| Compound | Symmetry | System | Method | Remark | A$_{iso}$(⁶⁹Ga) [MHz] | ⁶⁹Ga anisotropic hyperfine parameter b (A∥ = a + 2b) [MHz] |
|---|---|---|---|---|---|---|
| wurtzite GaN | P6$_3$mc, no. 186 | complex of a Sn atom occupying a Ga lattice site and a Li atom occupying a Ga lattice site, charge 0, spin 1/2, about C1 symmetry, nucleus: Ga with 4 N at 1.94 to 1.95 Å, 3.51 Å from the atom with the most spin | r2SCAN on HSE06 geometries | the isotropic part lacks core polarization; in a test radical the isotropic part was over 25% off the all-electron value | -14.0 | 0.52 |